First-principles data

[rVV10] NbMoTe4 (P-6m2), neutral Te vacancy (next to 3 Nb), 24-atom cell: mean outward displacement of first-shell atoms from the defect site = 0.292 Å, maximum displacement of a host atom from its unrelaxed position = 0.593 Å
[PBE] chalcopyrite copper gallium telluride, neutral Te antisite on the Cu site, 32-site supercell: mean outward displacement of first-shell atoms from the defect site = 0.333 Å, maximum displacement of a host atom from its unrelaxed position = 1.294 Å